DFT results

Cr3F7 [#2] was studied in r2SCAN+U, where its crystallographic density Dx equals 3.53 g/cm^3.